Simulation summary

r2SCAN meta-GGA predicts that Co3Fe13 (space group P4/mmm) has a density of electronic states g(E) within roughly 0.4 eV on either side of the Fermi level of 0.551 states/eV per atom, a spin polarisation in the vicinity of the Fermi level of -48.62 % and a maximum local spin moment of 2.836 μB. DFT-LDA predicts that VTi5C3N3 (space group Pm) has a density of electronic states g(E) within roughly 0.4 eV on either side of the Fermi level of 0.389 states/eV per atom. DFT (PBEsol) predicts that SnInTa4C2 (space group Amm2) has a density of electronic states g(E) within roughly 0.4 eV on either side of the Fermi level of 0.447 states/eV per atom. HISS predicts that bismuth replacing germanium (4-fold site) in SnCu4Ba2Ge3 (space group C222) (1 out of 9) has a density of electronic states g(E) within roughly 0.4 eV on either side of the Fermi level of 0.415 states/eV per atom.